First-principles data

crystal & space group & case & theory & remark & result \\
\hline
BaAl2O4 & P6322 & -2.4% biaxial strain in the (0001) plane & optPBE-vdW & doubtful & hole mass (harmonic mean over directions) 1.972 m_e \\
orthorhombic CaHfN2 & Imma & P-1 order & PBEsol & - & formation energy -1.61 eV/atom \\
tetragonal BaMnAlIn2 & P4/mmm & - & PET-OMat-S (machine-learned potential) & without LO-TO splitting & highest zone-center phonon frequency 364 cm-1 \\
trigonal MgZn5S3Te3 & P3m1 & - & MACE-MPA-0 (machine-learned potential) & - & volume 25.5 Å³/atom \\
Co5AlCu & I4mm & +1.6% biaxial strain in the (001) plane & HSE06 & doubtful: the cell isn't fully relaxed & net magnetic moment 1.34 μB/atom \\
AgVO3 & C2/m & on the lattice of AgTaO3 & r2SCAN & - & mean distance to the nearest neighbour 1.849 Å; mean distance from the V site to its 6 nearest neighbours 2.057 Å \\
Ag2SbOF5 & Imm2 & - & SevenNet-0+D3(BJ) (machine-learned potential) & - & volume 19.1 Å³/atom \\
orthorhombic Sc4N2Te3 & Pnma & -3% uniaxial strain along [100] & LDA & - & calculated smallest direct gap 0.929 eV \\
BaCaTaNbO6 & F-43m & +3% uniaxial strain along [001], other dimensions held & r2SCAN & - & mean distance to the nearest neighbour 2.193 Å; shortest distance from Ca to its first shell of neighbours 2.864 Å; longest distance from Ca to its first shell of neighbours 2.907 Å \\
tetragonal CoNi2In & P4/mmm & - & PBEsol & - & elastic constant C33 185.5 GPa; elastic constant C44 95.18 GPa; largest spin moment on one atom 1.627 μB \\
tetragonal Pb2RuTaO6 & P4/mmm & -1% biaxial strain in the (110) plane & PBEsol & - & calculated band gap 0.00 eV \\
CaPdAu & Imma & - & SevenNet-0 (machine-learned potential) & - & lowest optical phonon at the zone centre (negative if imaginary) 26.37 cm⁻¹ \\